Q: What does r2SCAN+U give for BiCrO<sub>3</sub> (bismuth chromium oxide) in R3c?
A: The ρ is 8.58 g/cm³ and the energy relative to competing phases is 18 meV atom⁻¹.
As measured, BiCrO3 (perovskite, C2/c) has a density of 8.715 g/cm³ (from unit-cell volume).

Task: estimate the DFT (r2SCAN) result for TiO2(B) in C2/m.
Answer: ρ 3.72 g/cm³ and crystal binding energy relative to isolated atoms 6.78 eV per atom
As measured, it has a density of 3.73 g/cm³ (TiO2(B), monoclinic). As measured, TiO2 (phase not stated) has a cohesive energy of 436 kcal/mol (298 K).

Task: estimate the r2SCAN+rVV10 result for KCu<sub>2</sub>VS<sub>4</sub> (potassium copper vanadium sulfide) in Ama2.
Answer: ρ 3.35 g/cm³, energy relative to competing phases -9 meV atom⁻¹ and crystal binding energy relative to isolated atoms 4.26 eV per atom

Task: estimate the DFT (r2SCAN) result for Mo<sub>3</sub>Ru intermetallic in Pm-3n.
Answer: ρ 10.60 g/cm³, energy relative to competing phases 72 meV atom⁻¹, crystal binding energy relative to isolated atoms 5.74 eV per atom and density of states at the Fermi level 1.00 per eV per atom

Task: estimate the r2SCAN+rVV10 result for RbAgSe (rubidium silver selenide) in P-6m2.
Answer: ρ 5.20 g/cm³, energy relative to competing phases 9 meV atom⁻¹ and crystal binding energy relative to isolated atoms 3.03 eV per atom

Task: estimate the DFT (r2SCAN) result for W<sub>2</sub>FeB<sub>2</sub> (tungsten iron boride) in Immm.
Answer: ρ 14.30 g/cm³, energy relative to competing phases 16 meV atom⁻¹, crystal binding energy relative to isolated atoms 6.96 eV per atom and density of states at the Fermi level 0.41 per eV per atom

Task: estimate the DFT (PBE) result for ScFeH<sub>7</sub> (scandium iron hydride) in R3m.
Answer: ρ 2.82 g/cm³, energy relative to competing phases 20 meV atom⁻¹ and crystal binding energy relative to isolated atoms 2.98 eV per atom

Task: estimate the DFT (PBEsol) result for ZrVP (zirconium vanadium phosphide) in Pnma.
Answer: ρ 6.44 g/cm³ and density of states at the Fermi level 0.51 per eV per atom

Q: What does DFT (r2SCAN) give for Li6BN2H3 in I4/mmm?
A: The ρ is 1.16 g/cm³ and the crystal binding energy relative to isolated atoms is 3.32 eV per atom.

Q: What does r2SCAN+rVV10 give for Rb<sub>3</sub>Mg<sub>2</sub>Cl<sub>4</sub>F<sub>7</sub> in I4/mmm?
A: The ρ is 3.14 g/cm³, the energy relative to competing phases is 3 meV atom⁻¹ and the crystal binding energy relative to isolated atoms is 3.77 eV per atom.

Q: What does DFT (PBE) give for C15 ZrMn<sub>2</sub> (nonmagnetic calculation)?
A: The ρ is 7.81 g/cm³, the crystal binding energy relative to isolated atoms is 4.82 eV per atom and the density of states at the Fermi level is 2.12 per eV per atom.

Q: What does DFT (r2SCAN) give for NaTaO<sub>3</sub> (sodium tantalum oxide) in Im-3?
A: The ρ is 7.09 g/cm³, the energy relative to competing phases is -54 meV atom⁻¹ and the crystal binding energy relative to isolated atoms is 6.41 eV per atom.
Experimentally, NaTaO3 (Pnma) has a density of 7.127 g/cm³ (single crystal).

Task: estimate the r2SCAN+U result for Co2O3 in C2/m.
Answer: ρ 5.58 g/cm³ and energy relative to competing phases 162 meV atom⁻¹
Experiment gives Co2O3 (phase not stated) a density of 5.18 g/cm³ (given as specific gravity).

Task: estimate the DFT (r2SCAN) result for As<sub>2</sub>P<sub>2</sub>Te in P2<sub>1</sub>2<sub>1</sub>2<sub>1</sub>.
Answer: ρ 3.91 g/cm³ and crystal binding energy relative to isolated atoms 2.92 eV per atom

Q: What does DFT (r2SCAN) give for Hg in I4/mcm?
A: The ρ is 11.46 g/cm³, the energy relative to competing phases is 17 meV atom⁻¹ and the crystal binding energy relative to isolated atoms is 0.45 eV per atom.
In the lab, Hg (solid, R-3m) shows a density of 14.19 g/cm³ and a cohesive energy of 68 kJ/mol.

Q: What does DFT (r2SCAN) give for CaZn<sub>2</sub> intermetallic in I4<sub>1</sub>/amd?
A: The ρ is 4.27 g/cm³, the energy relative to competing phases is 50 meV atom⁻¹, the crystal binding energy relative to isolated atoms is 1.95 eV per atom and the density of states at the Fermi level is 0.59 per eV per atom.

Task: estimate the r2SCAN+rVV10 result for NaTlS (sodium thallium sulfide) in P2<sub>1</sub>/m.
Answer: ρ 5.69 g/cm³ and crystal binding energy relative to isolated atoms 3.02 eV per atom

Q: What does r2SCAN+rVV10 give for Cs<sub>3</sub>TiS<sub>4</sub> (cesium titanium sulfide) in Pmm2?
A: The ρ is 3.62 g/cm³, the energy relative to competing phases is 27 meV atom⁻¹ and the crystal binding energy relative to isolated atoms is 3.96 eV per atom.

Task: estimate the r2SCAN+rVV10 result for Hg<sub>2</sub>O (mercury oxide) in C2/c.
Answer: ρ 12.36 g/cm³ and crystal binding energy relative to isolated atoms 1.74 eV per atom

Task: estimate the DFT (PBE) result for C40 TaSi2 in P6422.
Answer: ρ 8.95 g/cm³, energy relative to competing phases -151 meV atom⁻¹, crystal binding energy relative to isolated atoms 6.23 eV per atom and density of states at the Fermi level 0.36 per eV per atom
Measurements on it find a density of 9.14 g/cm³ (given as specific gravity).

Q: What does DFT (r2SCAN) give for KAuBr<sub>2</sub> (potassium gold bromide) in Pa-3?
A: The ρ is 4.88 g/cm³, the energy relative to competing phases is 23 meV atom⁻¹ and the crystal binding energy relative to isolated atoms is 2.81 eV per atom.

Q: What does DFT (r2SCAN) give for Li2Ti3O6 in C2/m?
A: The ρ is 3.84 g/cm³, the energy relative to competing phases is 63 meV atom⁻¹, the crystal binding energy relative to isolated atoms is 6.07 eV per atom and the density of states at the Fermi level is 0.27 per eV per atom.

Q: What does r2SCAN+U give for Ni<sub>3</sub>MnO<sub>5</sub> (nickel manganese oxide) in C2/m?
A: The ρ is 5.85 g/cm³ and the energy relative to competing phases is 98 meV atom⁻¹.

Q: What does DFT (r2SCAN) give for CoGaS<sub>2</sub>Cl in C222?
A: The ρ is 3.52 g/cm³, the energy relative to competing phases is 31 meV atom⁻¹ and the crystal binding energy relative to isolated atoms is 3.77 eV per atom.

Q: What does DFT (r2SCAN) give for Rb<sub>5</sub>NiO<sub>2</sub> (rubidium nickel oxide) in Immm?
A: The ρ is 2.84 g/cm³, the energy relative to competing phases is 118 meV atom⁻¹, the crystal binding energy relative to isolated atoms is 2.48 eV per atom and the density of states at the Fermi level is 0.26 per eV per atom.

Task: estimate the r2SCAN+U result for NaFeO<sub>2</sub> (sodium iron oxide) in C2.
Answer: ρ 3.35 g/cm³ and energy relative to competing phases 40 meV atom⁻¹
Experimentally, NaFeO2 (phase not stated) has a density of 4.05 g/cm³.

Task: estimate the DFT (PBE) result for cubic ScH<sub>3</sub>.
Answer: ρ 2.96 g/cm³, energy relative to competing phases 93 meV atom⁻¹, crystal binding energy relative to isolated atoms 3.16 eV per atom and density of states at the Fermi level 0.21 per eV per atom

Q: What does DFT (PBE) give for CaAu<sub>3</sub> intermetallic in Pm-3m?
A: The ρ is 12.89 g/cm³, the crystal binding energy relative to isolated atoms is 3.26 eV per atom and the density of states at the Fermi level is 0.42 per eV per atom.

Q: What does DFT (r2SCAN) give for Mg<sub>3</sub>Pt intermetallic in P6<sub>3</sub>/mmc?
A: The ρ is 5.88 g/cm³, the energy relative to competing phases is 17 meV atom⁻¹, the crystal binding energy relative to isolated atoms is 3.31 eV per atom and the density of states at the Fermi level is 0.48 per eV per atom.

Q: What does r2SCAN+rVV10 give for CdV2O5 in Pmmn?
A: The ρ is 5.04 g/cm³, the energy relative to competing phases is 19 meV atom⁻¹ and the crystal binding energy relative to isolated atoms is 5.53 eV per atom.

Task: estimate the r2SCAN+rVV10 result for FeNbSe3 in P21/m.
Answer: ρ 5.82 g/cm³, energy relative to competing phases 31 meV atom⁻¹, crystal binding energy relative to isolated atoms 4.69 eV per atom and density of states at the Fermi level 0.18 per eV per atom

Q: What does DFT (r2SCAN) give for Ag<sub>2</sub>ZnFeO<sub>4</sub> (silver zinc iron oxide) in P2/m?
A: The ρ is 7.06 g/cm³ and the crystal binding energy relative to isolated atoms is 3.92 eV per atom.